DFT results

near-interface V_O, a-Al2O3 on bixbyite In2O3(001), layer: amorphous Al2O3, distance from interface 2: 0.0 Å, bonded atoms: 2 Al + 2 In by hybrid DFT (HSE06) (remark: one site in one model; shallow levels aren't counted; includes a wider rearrangement of the stack; a lower structure may be missing) → equilibrium charge state at any Fermi energy within the band gap of bixbyite-phase In2O3 2 e